ThNa2Br3Cl3 (P31m)
functional: DFT-LDA
ΔH<sub>f</sub>: -2.04 eV per atom

TaV<sub>3</sub>Pd<sub>4</sub> (No. 107)
functional: PET-OMat-S (machine-learned potential)
ΔH<sub>f</sub>: -0.22 eV per atom

InB<sub>4</sub>Sb<sub>5</sub> (No. 44)
functional: r2SCAN meta-GGA
ΔH<sub>f</sub>: 0.35 eV per atom

Nb<sub>3</sub>Ge<sub>5</sub>As (No. 5)
functional: PET-OMat-S (machine-learned potential)
ΔH<sub>f</sub>: -0.33 eV per atom

ScTa<sub>5</sub> (No. 189)
functional: WC
remark: doubtful: it includes the strain energy of another functional's geometry
ΔH<sub>f</sub>: 0.30 eV per atom

Y2Pt3PdSi2 (P3m1)
functional: PET-OMAD-S (machine-learned potential)
ΔH<sub>f</sub>: -1.06 eV per atom

Ga<sub>3</sub>AlSb<sub>4</sub> (No. 38)
functional: PET-OMat-S (machine-learned potential)
ΔH<sub>f</sub>: -0.14 eV per atom

Sc2Ir3Ga (R-3m)
functional: SCAN+rVV10
remark: doubtful: it includes the strain energy of another functional's geometry
ΔH<sub>f</sub>: -0.97 eV per atom

Ga4P2AsSb (P-4m2)
functional: DFT (PBEsol)
ΔH<sub>f</sub>: -0.27 eV per atom

Ta<sub>5</sub>Sn (No. 65)
functional: DFT (PBEsol)
ΔH<sub>f</sub>: -0.04 eV per atom

Sc2AlN3 (P-3m1)
functional: DFT (PBEsol)
ΔH<sub>f</sub>: -1.80 eV per atom

YLaAl<sub>2</sub>Si<sub>2</sub> (No. 164)
functional: DFT (PBEsol)
ΔH<sub>f</sub>: -0.66 eV per atom